| Formula | Space group | Functional | Minimum distance from Y to any other atom [angstrom] |
|---|---|---|---|
| monoclinic Y2O3 | C2/m | PBE | 2.202 |